Simulation summary

We ran r²SCAN on monoclinic hafnium zirconium titanium silicide (HfZrTi₂Si₈) (No. 5) and found that its lattice constant a is 3.597 Å, its lattice constant b is 14.19 Å and its lattice constant c is 7.214 Å.

When an indium atom occupying a palladium lattice site (In_Pd) in rhombohedral intermetallic LaPdCu₄ (No. 160) (1 in 4) is calculated with PBEsol, the lattice constant a is 5.012 Å, the lattice constant c is 13.17 Å, the mean distance from the doped site to its 12 nearest neighbours is 2.844 Å and the change in volume per atom is 2.261 %.

When monoclinic hafnium zirconium titanium nitride (HfZrTiN₃) (No. 5) is calculated with PBE, the lattice constant a is 5.484 Å, the lattice constant b is 9.502 Å, the lattice constant c is 3.166 Å, the density is 8.862 g/cm³, the mean distance to the nearest neighbour is 2.211 Å and the mean distance from Ti to its 6 nearest neighbours is 2.224 Å.

When a cadmium atom occupying a copper lattice site (Cd_Cu) (site 1 of 3) in orthorhombic silver copper nitride (AgCu₈N₃) (No. 65) (1 in 16) is calculated with PBEsol, the lattice constant a is 5.326 Å, the lattice constant b is 15.99 Å, the lattice constant c is 3.990 Å, the mean distance from the doped site to its 2 nearest neighbours is 2.666 Å and the change in volume per atom is 1.090 %.

When gamma′-Cu₃Al is calculated with r²SCAN, the lattice constant a is 4.191 Å, the lattice constant b is 5.133 Å, the lattice constant c is 4.484 Å, the density is 7.492 g/cm³, the mean distance to the nearest neighbour is 2.561 Å and the shortest distance between two atoms is 2.557 Å.

We ran PBE on Cd6S3Se2Te (P3m1) and found that its lattice constant a is 4.337 Å and its lattice constant c is 21.30 Å.

We ran LDA on a tin atom occupying a germanium lattice site (Sn_Ge) (next to 3 Ge and 1 Si) in orthorhombic Ge₂Si (No. 31) (1 in 16) and found that its lattice constant a is 3.953 Å, its lattice constant b is 11.86 Å, its lattice constant c is 5.566 Å, its mean distance from the doped site to its 4 nearest neighbours is 2.547 Å and its change in volume per atom is 1.865 %.

When rhombohedral ordered ZnS₀.₂Se₀.₈ (No. 160) is calculated with PBE, the lattice constant a is 4.016 Å, the lattice constant c is 49.19 Å, the density is 4.894 g/cm³, the mean distance to the nearest neighbour is 2.443 Å and the shortest distance between two atoms is 2.360 Å.

When cubic SiC₂N₄ (No. 224) is calculated with PBE, the lattice constant a is 6.684 Å.

When a sheet of InSbSe3 is calculated with r²SCAN, the lattice constant a is 4.019 Å and the height between the outermost atoms is 6.552 Å.

When a phosphorus atom occupying a sulfur lattice site (P_S) (next to 2 Sn and 1 Ti) in rhombohedral titanium tin sulfide (TiSn₃S₈) (No. 166) (1 in 16) is calculated with r²SCAN, the lattice constant a is 7.382 Å, the lattice constant c is 17.66 Å, the mean distance from the doped site to its 3 nearest neighbours is 2.585 Å and the change in volume per atom is 1.706 %.

We ran PBEsol on orthorhombic ordered PbS₀.₅Se₀.₅ (No. 25) and found that its lattice constant a is 4.249 Å, its lattice constant b is 6.004 Å and its lattice constant c is 4.249 Å.